Calculated properties

GGA-PBE run on monoclinic ordered Ga₀.₂Al₀.₈P [Cm, No. 8] finished: lattice constant a = 6.738 Å, lattice constant b = 3.900 Å, lattice constant c = 16.03 Å, density = 2.647 g/cm³, mean distance to the nearest neighbour = 2.382 Å, mean distance from Ga to its 4 nearest neighbours = 2.387 Å
GGA-PBE run on NaLaOSe [R3m] finished: formation energy = -2.11 eV/atom
SevenNet-l3i5 (machine-learned potential) run on beta-AlGaO₃ finished: formation energy = -2.41 eV/atom
GGA-PBEsol run on ordered Bi₂Te₁.₅S₁.₅, two-dimensional structure finished: ionization potential = 5.62 eV